Computed values

When a freestanding sheet of 1T-CrTe2 (2-layer) is calculated with LDA, the net spin moment is 0.80 μB/atom. We ran PBE on a (0001) surface slab of Co (thickness ≈ 14 Å, Pd substituted for the outermost Co) and found that its net spin moment is 1.25 μB/atom. We ran PBE on HfVSe2Te2 in Pm and found that its net spin moment is 0.23 μB/atom. When HfTe4V in P2/m, monoclinic is calculated with HSEsol, the net spin moment is 0.27 μB/atom. When the (001) face of B20-type GeMn (slab thickness = 4.8 Å) is calculated with PBE, the net spin moment is 1.42 μB/atom. We ran r2SCAN+D3(BJ) on a freestanding sheet of INdO in P4/nmm, tetragonal (number of layers: 1) and found that its net spin moment is 1.00 μB/atom. We ran PBE on a freestanding sheet of tolbachite (Cl2Cu) in C2/m, monoclinic (2-layer) and found that its net spin moment is 0.33 μB/atom. When a sheet of CuC2N2S2 in P-1 (1 layer) is calculated with PBEsol (remark: not the ground state; doubtful: the run may have ended in a false, metastable or unconverged electronic or spin state), the net spin moment is 0.05 μB/atom. When Co2GaSn in P4/mmm, tetragonal is calculated with PBE, the net spin moment is 0.35 μB/atom. When a freestanding sheet of Cl2CrO2V is calculated with r2SCAN+rVV10, the net spin moment is 0.83 μB/atom. When a (110) surface slab of MnS2Zn (thickness ≈ 7 Å, indexed as {100} in the underlying cubic cell) is calculated with LDA, the net spin moment is 1.09 μB/atom. We ran PBE+D3(BJ) on a freestanding sheet of ClINi in R3m, rhombohedral (3-layer) and found that its net spin moment is 0.65 μB/atom. When the (001) face of bcc Fe (slab thickness = 9.9 Å) is calculated with LDA, the net spin moment is 2.42 μB/atom. When hcp Gd in P63/mmc is calculated with PBE, the net spin moment is 7.62 μB/atom. Measurements on Gd (P63/mmc) find a saturation moment per atom of 7.6 μB. When the (110) face of Heusler Co2FeSi (slab thickness = 3.9 Å) is calculated with PBEsol, the net spin moment is 1.24 μB/atom. We ran TPSS on a freestanding sheet of Cl2Co in P-3m1, trigonal (3-layer) and found that its net spin moment is 1.00 μB/atom.